aminated m-HfO2(001) with 3.8 bridging NH2/nm² and 3.8 bridging OH/nm², Hf atom (bonded to 4 Cl, and to O and N of the surface) of intact adsorbed HfCl4, θ = 0.95 nm⁻²
functional: HSE06 ΔSCF on r2SCAN+rVV10 geometries
remark: its lab check passed, but had no case like this; the surface is metastable, as it has a lower form; its calibration, in a metal, may not carry over; less sure for a transition metal in a compound
Hf 4f7/2 BE (vs. E_vac of the adsorbate-free surface, one-point calibration to experiment): 21.61 eV